gas-phase ligand exchange PtH2(MeCp)(CH3) + SiH4 → PtH3(MeCp) + SiH3CH3; PBE0-D3(BJ)//ωB97X-D3(BJ) (remark: not checked against measurements); reaction enthalpy at 298 K -64.8 kJ/mol
gaseous RuOI, name: iodooxoruthenium; G0W0@ωB97X-D3(BJ)//ωB97X-D3(BJ) (remark: not checked against measurements; a ground state's spin is unsure); binding energy of occupied level 13 (counted from the highest, with levels of like energy grouped) 13.0 eV; binding energy of occupied level 14 (counted from the highest, with levels of like energy grouped) 13.9 eV; binding energy of occupied level 15 (counted from the highest, with levels of like energy grouped) 14.7 eV; binding energy of occupied level 16 (counted from the highest, with levels of like energy grouped) 14.9 eV; binding energy of occupied level 17 (counted from the highest, with levels of like energy grouped) 20.7 eV; binding energy of occupied level 18 (counted from the highest, with levels of like energy grouped) 27.9 eV
Ta at the fcc Rh Σ9 (114)[1-10] symmetric tilt GB, one solute atom per 1.23 nm²; DFT (PBEsol) (remark: only its sign in r2SCAN was checked against measurements; the fracture surfaces are metastable); Rice-Wang change in the work of separation per solute atom (negative if embrittling) (solute at its most stable site on either fracture surface) -0.12 eV
amorphous multicomponent oxide with In, Ga and Zn cations in a mole ratio of 1:2:1, Ga atom (bonded to 4 O; 2.58 Å from the defect) at interstitial H (charge -1; as a hydroxyl; nearest metals Zn at 2.5 Å, Zn at 2.5 Å, Ga at 2.6 Å, Ga at 2.6 Å and Ga at 2.9 Å); LAK on r²SCAN geometries (remark: such values missed their lab check; a learned potential made the glass; metals trap two of the electrons, and in HSE06 such forms are almost never as stable as charge +1; includes a lasting rearrangement of the glass); quadrupole coupling C_Q of ⁷¹Ga 29.2 MHz